First-principles data

crystal; symmetry; theory; Hf–Pt nearest-neighbor distance [angstrom]; NN Pt–Pt separation [angstrom]; Pt–In nearest-neighbor distance [angstrom]
Hf2Pt9In; P4/mmm; r²SCAN; 2.78; 2.81; 2.83